{"compound": "C12H36Cl3CrO6S6", "space_group": "R-3, #148", "method": "r2SCAN+rVV10", "bulk modulus [GPa]": 14}
{"compound": "Ru2MnSn", "space_group": "Fm-3m", "method": "r²SCAN", "bulk modulus [GPa]": 204}
{"compound": "Ba6Sr", "space_group": "R-3m", "method": "r²SCAN", "bulk modulus [GPa]": 9}
{"compound": "Sc3Ga5O12", "space_group": "Ia-3d, #230", "method": "r²SCAN", "bulk modulus [GPa]": 181}
{"compound": "ZnTaO3F", "space_group": "P-1, #2", "method": "r²SCAN", "bulk modulus [GPa]": 74}
{"compound": "La2ZnTiO6", "space_group": "P21/c, #14", "method": "r²SCAN", "bulk modulus [GPa]": 165}
{"compound": "TiP2S6", "space_group": "Fdd2, #43", "method": "r²SCAN", "bulk modulus [GPa]": 14}
{"compound": "Zr2Ti3Sn4", "space_group": "P21/c, #14", "method": "r²SCAN", "bulk modulus [GPa]": 113}
{"compound": "CuTe", "space_group": "P-3m1, #164", "method": "r2SCAN+rVV10", "bulk modulus [GPa]": 33}
{"compound": "Co3GaGe2", "space_group": "P6/mmm, #191", "method": "r²SCAN", "bulk modulus [GPa]": 146}
{"compound": "Tm5S7", "space_group": "C2/m", "method": "r²SCAN", "bulk modulus [GPa]": 88}
{"compound": "Rb5NpO6", "space_group": "C2/m", "method": "r²SCAN", "bulk modulus [GPa]": 36}
{"compound": "Eu2(CO3)3", "space_group": "C2, #5", "method": "r²SCAN", "bulk modulus [GPa]": 54}
{"compound": "ZrPd3Zn2", "space_group": "P-3m1, #164", "method": "r²SCAN", "bulk modulus [GPa]": 153}
{"compound": "MgAgAs-type LuAuSn", "method": "r²SCAN", "bulk modulus [GPa]": 96}
{"compound": "CoGa2Al6", "space_group": "P-62m", "method": "r²SCAN", "bulk modulus [GPa]": 86}